Simulation summary

Within HSE06 on r2SCAN geometries, an O atom (bonded to 3 In and 1 Zn; 2.96 Å from the defect) at an O vacancy holding one H (charge -1; as H on metal; the missing O was bonded to 3 In and 1 Zn; nearest metals In at 2.2 Å, In at 2.2 Å, Zn at 2.3 Å, In at 2.3 Å and In at 3.1 Å) in amorphous InZnO_x (In/Zn = 1/2) (remark: such values missed their lab check; a learned potential made the glass; it may ionize in a larger cell; metals trap two of the electrons, and in HSE06 such forms are almost never as stable as charge +1) is found to have a nuclear quadrupole coupling constant C_Q of ¹⁷O of 1.94 MHz.
missing O atom near the interface of amorphous La2O3 with amorphous HfO2 (distance to interface 1 = 3.2 Å, in a-HfO2, Hf coordination number 4, EF − E_VBM(a-La2O3) = 0, μ from the O2 molecule) was studied in HISS (remark: one site in one model; the defect moves or rebonds away from this site; not converged with the cell's size; a lower structure may be missing; not checked against measurements), where its formation energy of the defect with charge q = +2 equals -2.55 eV.
NH2O⁻ attack on a Ge(SiH3)3-SiH3 cluster representing SiGe with Ge–Si bond rupture in aqueous medium (3 additional explicit water molecules, 1 M etchant, direct pathway without adduct formation) was studied in ωB97M-V/SMD//B3LYP-D4 (remark: this method missed its lab check; no saddle was found, so a constrained structure stands in for it), where its ΔG‡ of the first step (concerted Ge–O formation and Ge–Si cleavage) measured from the separated reactants at 25 °C equals 137.3 kJ/mol.
2H-MoSe2 (P63/mmc) with F on 1% of the Se sites (3.2×10²⁰ cm⁻³) (bulk layered crystal, periodic array of neutral dopants, at the undoped r2SCAN+rVV10 lattice, site symmetry m, no spin-orbit coupling) was studied in TASK on r2SCAN+rVV10 geometries (remark: not checked against measurements; another form is close in energy, and other methods may prefer it; other states lie between the host-like edges), where its calculated bandgap shift upon doping, measured between the host-like band edges equals -0.001 eV.
Within r2SCAN+rVV10 with PBEsol's Born charges and ε∞, anatase TiO2 with 1 La for Ti and 1 V for Ti in 16 formula units (lowest arrangement found, stress-free, space group P1, the ideal anatase cell's axes a ≤ b, single domain at 0 K and fixed strain) (remark: this method missed its lab check; the cell is polar, so this may be a frozen ferroelectric's response) is found to have an average static permittivity ⟨εs⟩ of 43.2, a static relative permittivity along the a axis of 54.6, a static relative permittivity along the b axis of 43.9 and a total (ionic + electronic) dielectric constant in the c direction of 30.9.
Au on Ti's site in rutile TiO2 [P42/mnm] (net spin 0 μB at charge -1 and 1 μB at charge -2) was studied in r2SCAN + one-dimensional multiphonon theory with HSE06 coupling (remark: depends on the cell's size; the host also self-traps holes; a lower state was found; other routes probably dominate; depends on where the coupling is taken; such values missed their lab check badly, and real capture can be far faster), where its hole capture cross-section σp at 300 K via direct multiphonon emission, defect charge q = -2 before capture equals 9e-22 cm².
Within binary-encounter-Bethe (BEB) theory on G0W0 levels//ωB97X-D3(BJ), gaseous NtBu (name: tert-butylnitrene) (remark: not checked against measurements) is found to have an electron energy at which the ionization cross section peaks of 76 eV.
Within HISS, a Si dangling bond (backed by two Si and one Ge, a model of the Pb1 centre) with added H near the interface of SiO2 on Si0.5Ge0.5(001) strained to Si (1.0 Å into the Si0.5Ge0.5 from interface 1) (remark: one site in one model; shallow levels aren't counted; a lower structure may be missing) is found to have a stable charge state q for EF anywhere in the Si0.5Ge0.5 band gap of 0.00 e.